At the MN15 level, Ag₂Al₂Se₃Te (space group C2, No. 5) shows a theoretical smallest direct gap of 3.466 eV. According to M06-SX, B₂NP (space group I4̄2d, No. 122) has a theoretical smallest direct gap of 3.388 eV. At the hybrid DFT (HSE06) level, Li₅NBr₂ (space group Immm, No. 71) shows a theoretical smallest direct gap of 3.571 eV. At the DFT (r2SCAN) level, Ba₂Te₂SeS (space group P1, No. 1) ((001) in-plane biaxial strain of +2.4%, no out-of-plane cell relaxation) shows a theoretical smallest direct gap of 0.983 eV.